Calculated properties

compound & symmetry & expt. & functional & result \\
\hline
CuMn$_2$Pt$_9$ & P4/mmm & - & DFT (r2SCAN) & maximum sphere-projected spin moment 4.06 μ_B \\
BCo$_3$LaSi & P6/mmm & - & DFT (r2SCAN) & maximum sphere-projected spin moment 0.31 μ_B \\
CoPu$_3$ & Cmcm & - & DFT (r2SCAN) & maximum sphere-projected spin moment 4.96 μ_B; stabilization energy of the best altermagnetic state over the best competing magnetic state -57 meV per magnetic atom \\
Cs$_4$Np$_3$O$_{12}$Rb & I4/mmm & - & r2SCAN+U & maximum sphere-projected spin moment 0.89 μ_B; average spin splitting in the highest 1 eV of occupied states 0.018 eV; mean spin splitting ⟨ΔE$_s$⟩ of the empty bands (lowest 1 eV) 0.029 eV; stabilization energy of the best altermagnetic state over the best competing magnetic state 0.0 meV per magnetic atom \\
FeLa$_2$O$_6$Tl & P2$_1$/c & - & r2SCAN+U & maximum sphere-projected spin moment 3.98 μ_B; stabilization energy of the best altermagnetic state over the best competing magnetic state -2.2 meV per magnetic atom \\
LiO$_6$Ti$_3$ & Cm & - & r2SCAN+U & maximum sphere-projected spin moment 0.63 μ_B \\
C$_2$Eu & C2/c & - & DFT (r2SCAN) & maximum sphere-projected spin moment 6.58 μ_B \\
Cs3NiCl5 & P-1 & - & r2SCAN+U+rVV10 & maximum sphere-projected spin moment 1.68 μ_B \\
CoZn$_3$ & P6$_3$/mmc & - & DFT (r2SCAN) & maximum sphere-projected spin moment 1.50 μ_B \\
La2MnAgN & P4/mmm & - & DFT (r2SCAN) & maximum sphere-projected spin moment 2.88 μ_B \\
RuTaV & I4mm & - & DFT (r2SCAN) & maximum sphere-projected spin moment 0.45 μ_B \\
Mn4GeSiC2 & P-6m2 & - & DFT (r2SCAN) & maximum sphere-projected spin moment 2.04 μ_B; average spin splitting in the highest 1 eV of occupied states 0.006 eV; mean spin splitting ⟨ΔE$_s$⟩ of the empty bands (lowest 1 eV) 0.022 eV; largest transport spin polarization 0.0 %; stabilization energy of the best altermagnetic state over the best competing magnetic state 14 meV per magnetic atom \\
CuSO4 & P21/m & CuSO4 (CuSO4 type, Pnma): ordered moment = 0.8 μB (for Cu, neutron diffraction) & r2SCAN+U+rVV10 & maximum sphere-projected spin moment 0.69 μ_B; stabilization energy of the best altermagnetic state over the best competing magnetic state -0.6 meV per magnetic atom \\
CrPd$_{12}$Sn$_3$ & P4/mmm & - & DFT (r2SCAN) & maximum sphere-projected spin moment 3.37 μ_B \\
Cl$_5$FrU & C2/m & - & r2SCAN+U & maximum sphere-projected spin moment 1.87 μ_B \\
CoO$_6$P$_2$ & C2/c & - & r2SCAN+U & maximum sphere-projected spin moment 2.63 μ_B \\